DFT results

formula	space group	system	theory	result
ZrIr2SSe5	Cm	-	HSE06 hybrid DFT	near-Fermi-level density of states (DOS, window half-width ≈ 0.2 eV) 0.363 states/eV per atom
tetragonal Zr4RuPd	P4/mmm	-	WC	near-Fermi-level density of states (DOS, window half-width ≈ 0.2 eV) 0.800 states/eV per atom
trigonal In3NPAs	P3m1	external pressure of 2 GPa	HSE06 hybrid DFT	near-Fermi-level density of states (DOS, window half-width ≈ 0.2 eV) 0.075 states/eV per atom
CaLaNiCu	Amm2	-	r2SCAN meta-GGA	near-Fermi-level density of states (DOS, window half-width ≈ 0.2 eV) 0.726 states/eV per atom; Fermi velocity averaged over the Fermi surface 3.524 10⁵ m/s